DFT results

crystal & symmetry & functional & c-axis resistivity–mean free path product [10⁻¹⁶ Ω m²] \\
\hline
strontium silver silicide (SrAg$_2$Si$_2$) & I4/mmm, #139 & r²SCAN & 12.48 \\